Calculated properties

Crystal; Space group; Method; Density of states within about 0.2 eV of the Fermi level [states/eV per atom]
copper germanium sulphide (Cu2GeS3); Imm2; SG4; 0.087